Calculated properties

| Compound | Case | Functional | Remark | Reacting Si-C distance at the transition state [Å] | Reacting Hf-O distance at the transition state [Å] | Reacting Si-O distance at the transition state [Å] | Reacting Hf-C distance at the transition state [Å] |
|---|---|---|---|---|---|---|---|
| amorphous HfO2 with 6.7 OH/nm² | reaction O-[C3H9Si]* + Hf(MeCp)2Me2 → O-Hf(MeCp)2Me* + [C3H9Si]Me (Hf(MeCp)2Me2 = dimethylbis(methylcyclopentadienyl)hafnium) at a full inhibitor layer of (dimethylamino)trimethylsilane (bound by SiMe3(NMe2) + H* → SiC3H9* + C2H7N; 2.5 per nm²), less one molecule per cell,, supercell area of 1.19 nm² | r2SCAN+rVV10 | an unconfirmed saddle; one patch of a glass that a learned potential made | 2.45 | 2.37 | 1.75 | 2.42 |